Q: What does r2SCAN+rVV10 give for In,Nb-codoped polar orthorhombic HfO2 (Pca2₁) with 12.5% In and 12.5% Nb on the cation sites (zero external stress, one special quasi-random Hf24In4Nb4O64 cell, domain-wall-free switching with interchange of the spacer and polar layers)?
A: The volume per cation site at the transition state is 34.94 Å^3 and the theoretical band-gap energy (at the transition state) is 3.85 eV.

Q: What does r2SCAN+rVV10 give for a neutral As atom on Si's site in Si(001)-(2×1)-Br surface (A = 2.36 nm² per surface cell)?
A: The ⟨d(As–host)⟩ for the bonds of As in the top atomic layer is 2.45 Å, the bond length averaged over all bonds from a second-atomic-layer As atom to the host lattice is 2.44 Å, the mean length of the As atom's bonds to the host (in the third atomic layer (between the dimer rows)) is 2.45 Å, the mean length of the As atom's bonds to the host (in the third atomic layer (under a dimer row)) is 2.41 Å, the mean length of the As atom's bonds to the host (in the fourth atomic layer (between the dimer rows)) is 2.45 Å and the mean length of the As atom's bonds to the host (in the fourth atomic layer (under a dimer row)) is 2.41 Å.